Formula & Symmetry & Theory & λ at the reflectance dip [nm] & dip reflectance [%] \\
\hline
Ba-Ni-Zn compound Ba$_{2}$NiZn$_{4}$ & I4/mmm, #139 & r²SCAN & 560 & 40 \\
Sr2ZnAl & Amm2 & r²SCAN & 530 & 39 \\
Ti-Cu-Ga compound Ti$_{4}$CuGa & Cmmm, #65 & r²SCAN & 400 & 46 \\
NbV3C2As2 & P3m1 & r²SCAN & 410 & 41 \\
SrGaTeO5 & C2/c & r²SCAN & 670 & 7 \\
Mg-Ni-Sn compound MgNiSn$_{2}$ & Cmcm, #63 & r²SCAN & 420 & 57 \\
strontium palladium platinum antimonide Sr$_{2}$Pd$_{4}$PtSb$_{3}$ & P$\bar{4}$m2, #115 & r²SCAN & 390 & 28 \\
V-Cr-Fe-Al compound VCrFeAl & F$\bar{4}$3m, #216 & r²SCAN & 480 & 52 \\